Pa₂CrBaCN₄ [Immm] by DFT (r2SCAN) → net magnetization 0.17 Bohr magnetons per atom
BaRa₄O₅ [P6₃/mmc] by DFT (r2SCAN) → mass density 8.11 g/cm^3, cohesive energy 4.77 eV/atom